{"formula": "MgZnSeS(11-20) slab", "sg": "P3m1, #156", "xc": "r²SCAN", "remark": "on (11−20), next to S and Zn", "barrier to splitting adsorbed H2 in r2SCAN [eV]": 1.37, "barrier to splitting gaseous H2 in r2SCAN [eV]": 1.222, "energy of H2's fragments side by side in r2SCAN [eV]": 1.18, "transition-state energy for splitting H2 in r2SCAN [eV]": 1.22}
{"formula": "SbAsSe3", "sg": "Pnma", "case": "neutral Sb vacancy", "xc": "r2SCAN+rVV10", "change of the net moment by a vacancy [μB]": 0.00}